Relaxed structures from a DFT study of a 6-layer stack of WSe2 in AbA BcB AbA BcB CaC AbA stacking; sites lettered from the bottom, anions in capitals

They can include metastable forms, forms that only their symmetry keeps from distorting, and reference structures, such as a clean host or a free molecule. Many lattices were held, and may come from another functional.

A free-standing sheet (12 Se and 6 W atoms), relaxed in r2SCAN+rVV10:
18
Lattice="2.8606 -1.6516 0 2.8606 1.6516 0 0 0 51" pbc="T T F"
Se 0 0 7.319
W 1.907 0 8.986
Se 0 0 10.654
Se 1.907 0 13.929
W 3.814 0 15.596
Se 1.907 0 17.264
Se 0 0 20.531
W 1.907 0 22.198
Se 0 0 23.866
Se 1.907 0 27.133
W 3.814 0 28.8
Se 1.907 0 30.468
Se 3.814 0 33.736
W 0 0 35.403
Se 3.814 0 37.071
Se 0 0 40.348
W 1.907 0 42.015
Se 0 0 43.682

A free-standing sheet (12 Se and 6 W atoms), relaxed in rev-vdW-DF2:
18
Lattice="2.857 -1.6495 0 2.857 1.6495 0 0 0 51" pbc="T T F"
Se 0 0 7.417
W 1.905 0 9.102
Se 0 0 10.791
Se 1.905 0 13.973
W 3.809 0 15.66
Se 1.905 0 17.348
Se 0 0 20.531
W 1.905 0 22.219
Se 0 0 23.908
Se 1.905 0 27.092
W 3.809 0 28.779
Se 1.905 0 30.469
Se 3.809 0 33.651
W 0 0 35.339
Se 3.809 0 37.028
Se 0 0 40.21
W 1.905 0 41.898
Se 0 0 43.584

A free-standing sheet (12 Se and 6 W atoms), relaxed in optB86b-vdW:
18
Lattice="2.855 -1.6483 0 2.855 1.6483 0 0 0 51" pbc="T T F"
Se 0 0 7.378
W 1.903 0 9.064
Se 0 0 10.754
Se 1.903 0 13.949
W 3.807 0 15.638
Se 1.903 0 17.326
Se 0 0 20.523
W 1.903 0 22.212
Se 0 0 23.901
Se 1.903 0 27.099
W 3.807 0 28.787
Se 1.903 0 30.476
Se 3.807 0 33.673
W 0 0 35.361
Se 3.807 0 37.051
Se 0 0 40.248
W 1.903 0 41.936
Se 0 0 43.623

A free-standing sheet (12 Se and 6 W atoms), relaxed in LDA:
18
Lattice="2.8167 -1.6262 0 2.8167 1.6262 0 0 0 51" pbc="T T F"
Se 0 0 7.76
W 1.878 0 9.43
Se 0 0 11.104
Se 1.878 0 14.179
W 3.756 0 15.852
Se 1.878 0 17.524
Se 0 0 20.61
W 1.878 0 22.283
Se 0 0 23.956
Se 1.878 0 27.045
W 3.756 0 28.716
Se 1.878 0 30.39
Se 3.756 0 33.475
W 0 0 35.147
Se 3.756 0 36.821
Se 0 0 39.898
W 1.878 0 41.57
Se 0 0 43.24
